When a (0001) slab of cesium hafnium phosphide CsHf2P3 (P-3m1, No. 164) is calculated with r2SCAN+rVV10, the surface energy γ is 0.55 J m⁻².

We ran r²SCAN on the (310) surface of GeSi2C3 (Cmc21) and found that its surface energy γ is 2.43 J m⁻².

When OsIrSbTeSeS (102) (P21, No. 4) is calculated with r2SCAN+rVV10, the surface energy γ is 1.35 J m⁻².

We ran PBEsol on the (2-1-12) surface of Ta6CN2 (P312) and found that its surface energy γ is 3.23 J m⁻².

We ran r²SCAN on a (110) slab of vanadium technetium silicide V2Tc2Si (I4/mmm, No. 139) and found that its surface energy γ is 2.49 J m⁻².

We ran r2SCAN+rVV10 on a (111) slab of mercury tantalum oxide Hg2Ta2O7 (Fd-3m, No. 227) (remark: may be polar) and found that its surface energy γ is 1.46 J m⁻².

We ran r2SCAN+rVV10 on intermetallic MgTaNb2 (001) (P4/nmm, No. 129) and found that its surface energy γ is 0.85 J m⁻².

We ran r2SCAN+rVV10 on intermetallic TiNiAu (111) (P4/nmm, No. 129) (spin-restricted) and found that its surface energy γ is 1.97 J m⁻².